First-principles data

compound	symmetry	functional	result
InPdBa4	C2/c	r2SCAN meta-GGA	⟨V_Bader⟩(Ba) 39.5 Å^3; ⟨V_Bader⟩(Pd) 38.2 Å^3; ⟨V_Bader⟩(In) 65.5 Å^3
GaVMo3S8	R3m	r2SCAN meta-GGA	⟨V_Bader⟩(Ga) 12.6 Å^3; ⟨V_Bader⟩(V) 9.3 Å^3; ⟨V_Bader⟩(Mo) 12.8 Å^3; ⟨V_Bader⟩(S) 21.6 Å^3